Boltzmann equation in r2SCAN gives rhombohedral ZrSnO<sub>3</sub> (R3m) (temperature: 300) an average κ<sub>L</sub> at 300 K (BTE, r2SCAN) of 6.22 W/m-K, a lowest directional κ<sub>L</sub> at 300 K (r2SCAN, phonon BTE) of 5.28 W/m-K, a κ<sub>L</sub> anisotropy (max/min) at 300 K from the r²SCAN phonon BTE of 1.27, an average frequency-normalised phonon linewidth at 300 K (Boltzmann transport, r2SCAN) of 3.00 % and a wave-like tunneling fraction of the lattice thermal conductivity at 300 K from the Boltzmann transport equation with r2SCAN of 4.00 %.
Boltzmann equation in r2SCAN+rVV10 predicts that AgCd2InS4 (Pmn21) (temperature: 300) has an average κ<sub>L</sub> at 300 K (BTE, r2SCAN) of 1.88 W/m-K, a lowest directional κ<sub>L</sub> at 300 K (r2SCAN, phonon BTE) of 1.80 W/m-K, a κ<sub>L</sub> anisotropy (max/min) at 300 K from the r²SCAN phonon BTE of 1.08, an average frequency-normalised phonon linewidth at 300 K (Boltzmann transport, r2SCAN) of 1.98 % and a wave-like tunneling fraction of the lattice thermal conductivity at 300 K from the Boltzmann transport equation with r2SCAN of 6.20 %.
Boltzmann equation in r2SCAN gives hexagonal SrIn<sub>2</sub>P<sub>2</sub> (P6<sub>3</sub>/mmc) an average κ<sub>L</sub> at 300 K (BTE, r2SCAN) of 7.07 W/m-K, a lowest directional κ<sub>L</sub> at 300 K (r2SCAN, phonon BTE) of 5.32 W/m-K, a κ<sub>L</sub> anisotropy (max/min) at 300 K from the r²SCAN phonon BTE of 1.50, an average frequency-normalised phonon linewidth at 300 K (Boltzmann transport, r2SCAN) of 1.30 % and a wave-like tunneling fraction of the lattice thermal conductivity at 300 K from the Boltzmann transport equation with r2SCAN of 1.00 %.
Boltzmann equation in r2SCAN predicts that AgMg2GaTe4 (I-4) (temperature: 300) has an average κ<sub>L</sub> at 300 K (BTE, r2SCAN) of 2.92 W/m-K, a lowest directional κ<sub>L</sub> at 300 K (r2SCAN, phonon BTE) of 2.68 W/m-K, a κ<sub>L</sub> anisotropy (max/min) at 300 K from the r²SCAN phonon BTE of 1.13 and a mean phonon Γ/ω (r2SCAN, 300 K) of 1.6 %.
Boltzmann equation in r2SCAN+rVV10 gives Mg3CdSe4 (Pmn21) (temperature: 300) an average κ<sub>L</sub> at 300 K (BTE, r2SCAN) of 6.04 W/m-K, a lattice thermal conductivity along the least conductive direction at 300 K (dispersion-corrected r2SCAN) of 5.39 W/m-K, a κ<sub>L</sub> anisotropy (max/min) at 300 K from the r²SCAN phonon BTE of 1.23, an average frequency-normalised phonon linewidth at 300 K (Boltzmann transport, r2SCAN) of 0.94 % and a wave-like tunneling fraction of the lattice thermal conductivity at 300 K from the Boltzmann transport equation with r2SCAN of 1.83 %.
Boltzmann equation in r2SCAN+rVV10 gives CuGeAsTe (I212121) (temperature: 300) (remark: without scattering by electrons) an average κ<sub>L</sub> at 300 K (BTE, r2SCAN) of 9.50 W/m-K, a lattice thermal conductivity along the least conductive direction at 300 K (dispersion-corrected r2SCAN) of 8.63 W/m-K and a κ<sub>L</sub>,max/κ<sub>L</sub>,min (r2SCAN+vdW, 300 K) of 1.18.
Boltzmann equation in r2SCAN predicts that orthorhombic ordered Mg<sub>0.5</sub>Zn<sub>0.5</sub>S (Pna2<sub>1</sub>) (temperature: 300) has an average κ<sub>L</sub> at 300 K (BTE, r2SCAN) of 12.60 W/m-K, a lowest directional κ<sub>L</sub> at 300 K (r2SCAN, phonon BTE) of 11.70 W/m-K, a κ<sub>L</sub> anisotropy (max/min) at 300 K from the r²SCAN phonon BTE of 1.18, a mean phonon Γ/ω (r2SCAN, 300 K) of 1.0 % and a wave-like tunneling fraction of the lattice thermal conductivity at 300 K from the Boltzmann transport equation with r2SCAN of 1.34 %.
Boltzmann equation in r2SCAN predicts that orthorhombic CuCdAlTe<sub>3</sub> (C222<sub>1</sub>) (temperature: 300) has an average κ<sub>L</sub> at 300 K (BTE, r2SCAN) of 4.36 W/m-K, a lowest directional κ<sub>L</sub> at 300 K (r2SCAN, phonon BTE) of 3.34 W/m-K, a κ<sub>L</sub> anisotropy (max/min) at 300 K from the r²SCAN phonon BTE of 1.48 and a mean phonon Γ/ω (r2SCAN, 300 K) of 1.4 %.